LAK on r2SCAN geometries gives an O atom (bonded to 4 In; 3.01 Å from the defect) at an O vacancy holding one H (charge +1; as H on metal; the missing O was bonded to 3 In and 1 Ga; nearest metals In at 2.1 Å, Ga at 2.2 Å, In at 2.3 Å, In at 2.7 Å and Zn at 3.0 Å) in amorphous In-Ga-Zn oxide (In:Ga:Zn = 4:1:1) (remark: such values missed their lab check; a learned potential made the glass) a quadrupole coupling C_Q of ¹⁷O of 2.83 MHz.
RPBE ΔSCF on r2SCAN+rVV10 geometries gives a Mo atom (in ClMoO2; bonded to 2 O and Cl, and to O of the surface) of the adsorbed product of the step O-H* + MoO2Cl2 → O-MoO2Cl* + HCl on TiN(111), with a full layer of O in the places of the next N, and H on one O in three (coverage 1.08 per nm²) (remark: not checked against measurements; an idealized termination; the product may have lower forms; less sure for a transition metal in a compound) a core-level Mo 3d5/2 binding-energy shift (relative to Mo bonded to 2 O and 2 Cl in gaseous MoO2Cl2, after adding the adsorbate-free surface's work function) of -5.49 eV.
LC-ωPBE-D3(BJ)/SMD//B3LYP-D4 predicts that the Si-C bond-breaking step in wet etching of low-k SiCOH (modeled by the Si(OH)<sub>3</sub>-CH<sub>3</sub> cluster) by HF in water (3 extra explicit H2O, [etchant] = 1 M, associative alternative to the lowest pathway found) (remark: this method missed its lab check) has a Gibbs energy barrier at 25 °C (largest rise from the reactants or any minimum reached first) of 172.2 kJ/mol.
PBEsol (partly with r2SCAN force constants) + T-matrix and Boltzmann transport gives the point defect Ge<sub>B</sub> in cubic BN (q = +1, defect density 1×10²⁰ cm⁻³, RTA at 300 K, without phonon-carrier scattering) (remark: the same calculation in r2SCAN missed its lab check on dopants that give free carriers; the defect's scattering is probably a little low; from a small supercell, whose images affect the defect strongly) a phonon frequency (below which 50% of the heat is carried) of 12 THz and a phonon mean free path (below which 50% of the heat is carried) of 82 nm.
rev-vdW-DF2 predicts that the bond scission of adsorbed NH<sub>3</sub> that gives NH<sub>2</sub>* and H* on iridium (211) (remark: this method missed its lab check) has an activation barrier from the adsorbed reactant of 0.92 eV and an energy of the transition state relative to the gas-phase reactant of -0.54 eV.
PBE0-D3(BJ)//ωB97X-D3(BJ) predicts that the gas-phase reaction Rh(Me-amd)(CO)<sub>2</sub> + HCl → RhH(Me-amd)Cl(CO)<sub>2</sub> (Me-amd: N,N'-dimethylacetamidinate) (remark: the same calculation in ωB97M-V missed its lab check on transition metals' reaction enthalpies; a species has a lower, rearranged form; the path may end in a higher isomer of the product) has a reaction enthalpy at 298 K of -16.1 kJ/mol.
PBEsol on HSE06 geometries gives the (Sn<sub>In</sub> + Zn<sub>Ga</sub>) complex in indium gallium zinc oxide (InGaZnO<sub>4</sub>) (P2/m) (Ga and Zn ordered in rows, charge +1, spin 1/2, on the In site with 6 O at a mean 2.19 Å, about Cs symmetry, nucleus: In with 6 O at 2.15 to 2.25 Å, 3.14 Å from the atom with the most spin) (remark: not a gapped ground state in this method; the isotropic part lacks core polarization) an isotropic ¹¹⁵In hyperfine coupling a of -25.1 MHz and an axial ¹¹⁵In hyperfine coupling b (A∥ = a + 2b) of -0.35 MHz.
PBEsol + Landauer transport gives the bcc Mo(110) / Ir2Si-terminated MnP-type IrSi(101) junction (bottom → top, 15:4 surface cells, ε<sub>max</sub> = 2.7%, close-packed rows ∥) (remark: the same calculation in r2SCAN missed its lab check on sharp joins of pure metals; an idealized interface; may not be converged; a lower structure may exist) a specific resistance of 4.30 fΩ m², a mean electron reflection probability (incident from the lower Mo) of 87.7 %, a mean electron reflection probability (incident from the upper IrSi) of 39.4 % and a Landauer conductance per area of 0.1476 ×10¹⁵ S/m².
RPBE ΔSCF on r2SCAN+rVV10 geometries predicts that a surface Cu atom (bonded to 9 Cu, and to Zr of the adsorbate; 0.3 Å below the adsorbate-free surface's top heavy atom) beside intact adsorbed ZrCl4 on clean Cu(111) (coverage = 1.14/nm2) (remark: its lab check passed, but had no case like this) has a core-level Cu 2p3/2 binding energy (from the Fermi level, calibrated to one measured line) of 933.33 eV and a core-level Cu 2p3/2 binding-energy shift (relative to the substrate's own line) of 0.52 eV.
HSE06 on r2SCAN geometries predicts that an O atom (bonded to 1 Ga and 2 Zn; 2.95 Å from the defect) at an O vacancy holding one H (charge -1; as H on metal; the missing O was bonded to 2 In, 1 Ga and 1 Zn; nearest metals In at 2.1 Å, Zn at 2.1 Å, Ga at 2.1 Å, In at 2.2 Å and Zn at 3.3 Å) in a-In–Ga–Zn–O with cation ratio In:Ga:Zn = 2:1:3 (remark: such values missed their lab check; a learned potential made the glass; metals trap two of the electrons, and in HSE06 such forms are almost never as stable as charge +1; includes a lasting rearrangement of the glass) has a quadrupole coupling C_Q of ¹⁷O of 2.40 MHz.
RPBE on rescaled r2SCAN geometries gives a free-standing 1.77 nm thick (001) film of NbAs (I41md) (12 atomic layers, unlike faces with the top one Nb-terminated, with 8.3 O atoms/nm² adsorbed in an ordered layer on the top face) a density of states at the Fermi level (per atom of the conductor) of 0.237 states/(eV atom).
PBE0-D3(BJ)//ωB97X-D3(BJ) gives loss of neutral NH<sub>3</sub> on electron ionization of gas-phase Ag(NH<sub>3</sub>) to leave Ag⁺ and 2 free electrons (remark: not checked against measurements) a thermochemical threshold energy at 0 K of 7.87 eV.
PBEsol ΔSCF on r2SCAN+rVV10 geometries predicts that a C atom (in CH2O; bonded to 2 H and O, and to O of the surface) of reacted HCHO (turned into CH3O2 (with OH from the slab, on Si)) on α-quartz SiO<sub>2</sub>(0001) with a geminal silanol surface concentration of 9.7 × 10¹⁴ cm⁻² (coverage = 0.70/nm2) (remark: its lab check passed, but had no case like this; other products may be lower) has a core-level C 1s binding energy (from the vacuum level of the adsorbate-free surface, calibrated to one measured line) of 293.72 eV.
HSE06 gives wurtzite GaN co-doped with Ca (25% of cation sites) and Si (25% of cation sites) (zero pressure, one Ga<sub>24</sub>Ca<sub>12</sub>Si<sub>12</sub>N<sub>48</sub> SQS) (remark: not checked against measurements) an electromechanical coupling kt² of 5.3 %.
ωB97M-V//ωB97X-D3(BJ) gives gas-phase elimination of atomic chlorine from NbOCl⁺ yielding NbO⁺ (remark: not checked against measurements) a dissociation energy at 0 K of 3.65 eV.
r2SCAN+rVV10 predicts that an unsupported 8-cation-layer ZrO<sub>2</sub> (011) slab cleaved from the monoclinic P21/c phase (1x2 slab supercell without adsorbates) (remark: not checked against measurements) has a mean bond length of O bound to 2 cations (at the surface) of 1.98 Å, a mean Bader charge of O bound to 2 cations (at the surface) of -1.21 e, a mean bond length of O bound to 3 cations (at the surface) of 2.14 Å and a mean Bader charge of O bound to 3 cations (at the surface) of -1.33 e.
r2SCAN on HSE06 geometries gives the (P<sub>Si</sub> + P<sub>Si</sub>) complex in beta-Si<sub>3</sub>N<sub>4</sub> (P6<sub>3</sub>/m) (charge -1, spin 1/2, about C1 symmetry, nucleus: P with 2 N at 1.73 to 1.76 Å, part of the defect and with the most spin) (remark: this charge is never the stable one) a net spin on the atom (in its Voronoi cell) of 0.566 electrons.
RPBE on rescaled r2SCAN geometries predicts that a free-standing 0.69 nm thick (112) film of Al3Ti (I4/mmm) (D022 structure, 3 atomic layers) (remark: this method missed its lab check on elements' work functions) has a work function of 4.00 eV.
optB88-vdW//rev-vdW-DF2 gives the reaction Mo(PhEt)* + O* → Mo(cyclo[C(CHCH3)CHCHCHCHCH])* + OH* on Mo(111) (PhEt: ethylbenzene) (remark: this method puts whole depositions too far uphill) a reaction energy (each species adsorbed separately) of 0.36 eV.
B2GP-PLYP-D3(BJ)//ωB97X-D3(BJ) predicts that gaseous Co(NO) (name: nitrosylcobalt) (remark: the triplet is spin-contaminated, so the true gap may differ much; a ground state's spin is unsure; lacks the spin-orbit correction) has an electronic energy of the triplet relative to the singlet of -0.36 eV.
LAK ΔSCF on r2SCAN geometries predicts that an O atom (bonded to 1 Al at 2.00 Å and 5 Ti at 2.23 to 2.38 Å; bonded to the added Al; in the electrode's outer plane) at Al on N's site (2.0 Å into the monoclinic ZrO2(010) from the electrode's outer plane) in a stack of monoclinic ZrO2(010) between TiN(001) electrodes with 5.5 more O per nm² (remark: atoms' shifts narrowly missed their lab check; one small model of the interface; includes a wider rearrangement of the stack; atoms move off their sites; the shift's zero is unsure by a few tenths of an eV) has a core-level O 1s binding-energy shift (relative to the mean line 3 to 5.5 Å from the metal in the monoclinic ZrO2(010) without the defect) of 0.43 eV.
HISS predicts that the (Al<sub>Si</sub> + Au<sub>Si</sub>) complex in diamond cubic Si (total magnetization (μB): 1 for q = +1, 2 for q = 0) (remark: the spin is unsure; the carrier changes its orbital on the way; such barriers missed their lab check, and real ones can be far lower) has a Marcus capture barrier (hole capture at charge 0) of 0.02 eV.
scalar-relativistic PBE0 predicts that an isolated neutral Ni–Hg atom pair (lowest electronic state found, classical scattering, repulsive part of the potential, vs. center-of-mass energy) (remark: not checked against measurements) has a momentum-transfer cross section (at 100 eV) of 4.62 Å², a momentum-transfer cross section (at 300 eV) of 2.93 Å², a momentum-transfer cross section (at 1000 eV) of 1.65 Å² and a momentum-transfer cross section (at 3000 eV) of 0.926 Å².
HSE06-D3(BJ)//r2SCAN+rVV10 predicts that the reaction HfCl4 → HfCl3* + Cl* (dissociative adsorption) on bare (10-10)-oriented wurtzite ZnO substrate (in-plane supercell area 1.34 nm²) (remark: r2SCAN+rVV10 missed its lab check on barriers) has an activation barrier (from the adsorbed state) of 0.41 eV, a transition-state energy (relative to the separated reactants) of -3.82 eV and a reverse barrier of 0.13 eV.
rev-vdW-DF2 on r2SCAN+rVV10 geometries predicts that an isolated Al atom on suspended defect-free graphene, strained 2% biaxially in tension (remark: the same calculation in r2SCAN+rVV10 missed its lab check; may not be converged) has a binding energy (at its deepest site, against the free atom, positive if bound) of 1.30 eV and an energy relative to the free atom (at the transition state for passing through) of 7.11 eV.
rev-vdW-DF2//r2SCAN+rVV10 gives the reaction Hf* + 4 F* + H(Me2amd)(g) → HfF3(Me2amd)(g) + HF(g) (Me2amd = N,N'-dimethylacetamidinate) at the added Hf atom (originally bonded to 6 F) on HfF<sub>4</sub>(100) with one added HfF<sub>4</sub> unit (1.52 nm² slab cell) (remark: r2SCAN+rVV10 missed its lab check on which materials etch) an overall reaction energy per atom removed of 1.63 eV.
LAK on r2SCAN geometries predicts that a Ga atom (bonded to 4 O; 3.24 Å from the defect) at an O vacancy holding two H (charge 0; as two H on metals; the missing O was bonded to 3 Ga; nearest metals Ga at 1.8 Å, Ga at 1.8 Å, Ga at 2.5 Å, Ga at 3.1 Å and Ga at 3.5 Å) in amorphous Ga2O3 (remark: such values missed their lab check; a learned potential made the glass) has a quadrupole coupling C_Q of ⁷¹Ga of 24.6 MHz.
r2SCAN on r2SCAN+rVV10 geometries predicts that a free-standing (001) film of 2 cation layers cut from monoclinic (P21/c) HfO2 (in-plane lattice relaxed, with areas as cut, bare) (remark: not checked against measurements; the film left that phase as it relaxed, and what it became depends on the search) has an excess energy per surface area (mean of both faces, relative to the crystal) of 0.910 J/m², an energy relative to the bulk monoclinic (P21/c) phase of 748.8 meV per cation and a magnitude of the difference between its faces' vacuum levels of 0.00 eV.
ωB97X-D3(BJ) predicts that the reactant complex of the gas-phase ligand exchange SiCl(CH3)3 + AlH3 → SiH(CH3)3 + AlH2Cl (singlet) has an entropy at 298 K and 1 bar relative to the separated reactants of -125.1 J/(mol K) and a total Hirshfeld charge on the first reactant's atoms of 0.27 e.
PBEsol predicts that Cl at the asymmetric 31° grain boundary (-5 -3 4)/(-3 2 1) in θ-CuAl2 (lowest arrangement found, 3.63 solute atoms per nm²) (remark: not checked against measurements; the solute changed the boundary's structure) has a segregation energy from its most stable site in bulk CuAl2 (negative if bound) (mean per solute atom) of -1.72 eV.
HSE06 predicts that substitutional Zr at the N site in a freestanding β-ZrNCl monolayer (remark: the same atoms are lower as another defect; such values missed their lab check) has a transition level above valence band (+2/+1) of 1.52 eV, a transition level below conduction band (+2/+1) of 1.37 eV and a transition level relative to the vacuum level (+2/+1) of -5.91 eV.
r2SCAN predicts that tetragonal (P42/nmc) ZrO2 with Y on 6.25% of the cation sites, compensating vacancies on 1.56% of the O sites and uncompensated vacancies on 3.12% of the O sites (stress-free, one quasi-random Zr30Y2O61 cell) (remark: not checked against measurements) has a mean optical permittivity of 5.42.